Calculated properties

According to r²SCAN+rVV10, a two-dimensional crystal of Re2S2SeTe (on the lattice of W2S2SeTe) has a N(E) within ~0.2 eV of EF of 0.358 states/eV per atom.
According to MGGAC, YRu3AlSn in P-6m2 (remark: doubtful) has a N(E) within ~0.2 eV of EF of 1.052 states/eV per atom.
At the WC level, B2 IrAl in Pm-3m (remark: doubtful: the average over energy may be far from the value at the Fermi level itself, and can even change the other way) shows a N(E) within ~0.2 eV of EF of 0.330 states/eV per atom.
According to PBEsol+SOC, UCo2Ge2 in I4/mmm (+2.4% biaxial strain in the (001) plane, other dimensions held) (remark: doubtful: the cells may be in different spin or electronic states, so their differences needn't come from the stated change) has a N(E) within ~0.2 eV of EF of 1.832 states/eV per atom, a maximum site-projected spin moment of 0.738 μ_B and a maximum on-site orbital magnetic moment (absolute value) of 0.099 μ_B.
At the PBEsol level, Ti4Pd3Pt in Fmm2 shows a N(E) within ~0.2 eV of EF of 1.135 states/eV per atom.
According to r2SCAN, Sc3HfCo4 in Pmmm (-1.5% biaxial strain in the (001) plane) has a N(E) within ~0.2 eV of EF of 0.341 states/eV per atom, a spin polarization near the Fermi level of 42.97 % and a maximum site-projected spin moment of 1.017 μ_B.
According to PBEsol, Hg2Ga3AlIn2 in Immm has a N(E) within ~0.2 eV of EF of 0.358 states/eV per atom.
At the optPBE-vdW level, Ni2Co3In3 in P-62m (on the lattice of Pd2Co3In3) shows a N(E) within ~0.2 eV of EF of 1.177 states/eV per atom, a spin polarization near the Fermi level of -63.76 % and a maximum site-projected spin moment of 1.471 μ_B.
According to r2SCAN, Ag2CuSn2 in C2/m (on the lattice of Ag2CuAl2) has a N(E) within ~0.2 eV of EF of 0.278 states/eV per atom.
At the rev-vdW-DF2 level, TaSi2C3 in P3m1 (on the lattice of GeSi2C3) shows a N(E) within ~0.2 eV of EF of 0.395 states/eV per atom.
At the HSE06 level, Ba2Cu2PSbF2 in P4mm (on the lattice of Ba2Cu2AsSbF2) shows a N(E) within ~0.2 eV of EF of 0.246 states/eV per atom.
According to r2SCAN, ZnNi5 in Cmmm has a N(E) within ~0.2 eV of EF of 0.944 states/eV per atom, a spin polarization near the Fermi level of -60.56 % and a maximum site-projected spin moment of 0.556 μ_B.
At the PBEsol level, MnPd3Ni4 in I4/mmm shows a N(E) within ~0.2 eV of EF of 1.271 states/eV per atom, a spin polarization near the Fermi level of -37.59 %, a maximum site-projected spin moment of 3.440 μ_B, an E_MAE (easy axis > 0) of -0.043 meV per atom, a magnetocrystalline anisotropy constant K (K > 0 for an easy axis) of -0.552 MJ/m³ and a μ_orb of the most magnetic element of 0.012 μ_B.
According to r²SCAN-L, Ti2S3 in R-3c has a N(E) within ~0.2 eV of EF of 0.692 states/eV per atom.
At the WC level, WIrNi4 in F-43m shows a N(E) within ~0.2 eV of EF of 1.062 states/eV per atom.
At the PBEsol level, Pt3Ni5 in P4/mmm shows a N(E) within ~0.2 eV of EF of 1.566 states/eV per atom, a spin polarization near the Fermi level of -60.55 %, a maximum site-projected spin moment of 0.691 μ_B and a μ_orb of the most magnetic element of 0.039 μ_B.
According to rVV10, Ba2CuF6 in I4/mmm has a N(E) within ~0.2 eV of EF of 0.095 states/eV per atom, a spin polarization near the Fermi level of -99.53 % and a maximum site-projected spin moment of 0.715 μ_B.
According to r2SCAN, Ba2TiNbO6 in P4/mmm (+2.25% shear strain between [100] and [001]) has a N(E) within ~0.2 eV of EF of 0.213 states/eV per atom, a strain-induced change in total energy of 2.239 meV per atom and a shearing stress (τ) of 2.400 GPa.
At the PBEsol level, Mn4Fe2PbSn in P-4m2 (remark: not the ground state; doubtful: the cells may be in different spin or electronic states, so their differences needn't come from the stated change) shows a N(E) within ~0.2 eV of EF of 1.231 states/eV per atom, a spin polarization near the Fermi level of 16.30 % and a maximum site-projected spin moment of 2.685 μ_B.
At the r2SCAN level, LaY4In5 in P4/mmm shows a N(E) within ~0.2 eV of EF of 0.484 states/eV per atom.
At the r2SCAN level, B4N2AsSb in P-4m2 shows a N(E) within ~0.2 eV of EF of 0.120 states/eV per atom.
According to PBEsol, Ir3Rh in I4/mmm has a N(E) within ~0.2 eV of EF of 0.997 states/eV per atom and a ⟨vF⟩ of 5.608 10⁵ m/s.
At the LDA level, CaCuO2 in Cmmm (+3% biaxial strain in the (010) plane, other dimensions held) shows a N(E) within ~0.2 eV of EF of 0.270 states/eV per atom.
At the PBEsol level, TaCoIrNi in Pmmm shows a N(E) within ~0.2 eV of EF of 0.630 states/eV per atom, a ⟨vF⟩ of 2.814 10⁵ m/s, a spin polarization near the Fermi level of -45.29 %, a maximum site-projected spin moment of 0.524 μ_B, an E_MAE (easy axis > 0) of 0.043 meV per atom and a magnetocrystalline anisotropy constant K (K > 0 for an easy axis) of 0.539 MJ/m³.